Computed values

## trigonal magnesium indium tin oxide (MgIn2SnO6) (P-3m1)
r2SCAN+rVV10 results
hole mass (harmonic mean over directions): 0.850 m_e

## monoclinic Be2Ge2P3Sb (C2)
WC results
hole mass (harmonic mean over directions): 0.194 m_e

## AgAuSnO2 (C2/c)
BEEF-vdW results
hole mass (harmonic mean over directions): 0.595 m_e

## triclinic In6Te3SeS2 (P1)
HSE06+D3(BJ) results
hole mass (harmonic mean over directions): 0.298 m_e
shear modulus (Hill average): 20.68 GPa
Young's modulus (Hill average): 51.91 GPa
highest zone-centre vibration of the computed cell: 268.7 cm⁻¹
energy of mixing from In2TeSe and In2TeS in the Cm structure: 0.041 meV/atom
Poisson's ratio (Hill average): 0.255

## Mg2ZnC3N6 (C2/m)
DFT-r2SCAN results
hole mass (harmonic mean over directions): 0.995 m_e
energy of mixing from MgCN2 and ZnCN2 in the R-3m structure: 0.582 meV/atom

## rhombohedral lithium hafnium chloride (Li2HfCl6) (R-3)
DFT (LDA) results
hole mass (harmonic mean over directions): 1.053 m_e
shear modulus (Hill average): 12.49 GPa
Young's modulus (Hill average): 31.40 GPa
elastic constant C11: 56.28 GPa
elastic constant C12: 16.06 GPa

## Sc3H2FBr3I3 (Cm)
HSE06+D3(BJ) results
remark: doubtful
hole mass (harmonic mean over directions): 0.722 m_e

## tetragonal Al2CuAsS2 (I-4m2)
DFT-PBEsol results
hole mass (harmonic mean over directions): 0.450 m_e
shear modulus (Hill average): 35.94 GPa
Young's modulus (Hill average): 94.29 GPa
elastic constant C11: 147.8 GPa
elastic constant C12: 39.49 GPa

## monoclinic cesium silver oxide (CsAgO2) (C2/c)
AK13 results
remark: doubtful
hole mass (harmonic mean over directions): 3.309 m_e

## MgGa2SnN4 (Pmm2)
HISS results
remark: doubtful
hole mass (harmonic mean over directions): 1.151 m_e

## monoclinic Pb2TeBrCl (C2/m)
MS-B86bl results
hole mass (harmonic mean over directions): 0.905 m_e

## monoclinic LuYH4S4Cl2 (Pm)
DFT (LDA) results
remark: doubtful
hole mass (harmonic mean over directions): 0.823 m_e

## orthorhombic Cs-Rb-Li-Bi compound CsRbLi4Bi2 (Pmm2)
DFT-HSE06 results
remark: doubtful
hole mass (harmonic mean over directions): 0.260 m_e

## rhombohedral ZnNaTeH (R-3m)
rev-vdW-DF2 results
hole mass (harmonic mean over directions): 0.927 m_e

## rhombohedral PbAs2S4 (R-3m)
r2SCAN+rVV10 results
hole mass (harmonic mean over directions): 0.506 m_e

## cubic ordered K0.5Li1.5O (Pn-3m)
rMGGAC results
remark: doubtful
hole mass (harmonic mean over directions): 5.169 m_e